[r²SCAN with HSE06 band edges] alpha-B (space group R-3m), Si on B's site, site 18h at 0.14 0.86 0.14, in the growth that favours it most: formation energy E_f of the defect with charge +1 for a Fermi level at the top of the valence band = 1.48 eV, formation energy E_f of the defect with charge 0 for a Fermi level at the top of the valence band = 2.59 eV, formation energy E_f of the defect with charge -1 for a Fermi level at the top of the valence band = 4.28 eV
[r²SCAN+rVV10 with HSE06 band edges] Cd3BeSe4 (space group P-43m), N on Se's site, in the growth that favours it most (remark: further charges may be stable): formation energy E_f of the defect with charge +1 for a Fermi level at the top of the valence band = 3.87 eV, formation energy E_f of the defect with charge 0 for a Fermi level at the top of the valence band = 3.82 eV, formation energy E_f of the defect with charge -1 for a Fermi level at the top of the valence band = 4.09 eV